Within r²SCAN, AlGa3Au4Ca2 (P-4m2) is found to have an ε1 at 633 nm of -8.0 and an imaginary part of the relative permittivity at 633 nm of 18.
Within r2SCAN+rVV10 shifted to the HSE06 gap, CdBiO2Br (P2_1/m) is found to have a static refractive index n(0) of 2.16, a high-frequency relative permittivity of 4.68, a n(589 nm) of 2.24, a static electronic birefringence of 0.083, a birefringence value (Δn) at λ = 589 nm of 0.092 and a Vd of 21.
C26H32N2O13 (C2) was studied in r2SCAN+rVV10, where its 2p-projected electron count per N site in the occupied bands equals 3.6 and its normalized first moment of the occupied N 2p projected density of states about the VBM equals -5.64 eV.
Within r2SCAN+rVV10, HfIn2F6 (C2/m) is found to have an in-plane me* of 1.5 m_0, an electron density-of-states effective mass of 3.7 m_0, a conduction band effective density of states Nc at room temperature of 1.8e+20 cm^-3, a spacing of the two lowest CBs of 0.59 eV, a hole effective mass mp* of 1.1 m_0 and an in-plane hole effective mass of 1.3 m_0.
Within r2SCAN shifted to the HSE06 gap, half-Heusler FeTaSb (F-43m) is found to have a direct optical absorption coefficient α at λ = 589 nm of 0.00 per μm and a photovoltaic efficiency limit of a 0.5 μm film from direct optical transitions of 7.6 %.
Within r²SCAN, Cu2Pd8V (C2/m) is found to have an average QTAIM atomic volume of V of 9.8 Å^3, an average QTAIM atomic volume of Pd of 15.4 Å^3 and an average QTAIM atomic volume of Cu of 11.4 Å^3.
Within r²SCAN, In6Pd4Y (I-42m) is found to have an E_f of -0.59 eV per atom.
Within r²SCAN, PtCrTi2N (P4/mmm) (remark: metallic, and in good metals electrons carry most of the heat) is found to have a K/G of 1.78, a vl of 6.30 km/s, a sound velocity vT (shear mode) of 3.57 km/s, a mean sound velocity vm of 3.97 km/s, a Debye temperature (ΘD) of 501 K and an amorphous limit of the lattice thermal conductivity of 1.3 W/m·K.
Within HSE, Hg2LiNaF6 (R-3) is found to have a calculated band gap Eg of 3.96 eV.
HfNa3F7 (Cm) was studied in r²SCAN, where its cell volume per atom equals 13.6 Å³ per atom.
Au8Hf (I4/mmm) was studied in r²SCAN, where its total DOS at the Fermi energy calculated with SOC equals 0.41 per eV per atom.
Within r2SCAN+rVV10, C13H9CdNO4 (C2/c) is found to have an electron density-of-states effective mass of 10 m_0, a conduction band effective density of states Nc at room temperature of 7.9e+20 cm^-3, a spacing of the two lowest CBs of 0.00 eV, a hole effective mass mp* of 15 m_0, a mh* (DOS) of 10 m_0 and a hole effective density of states (Nv) at room temperature of 8e+20 cm^-3.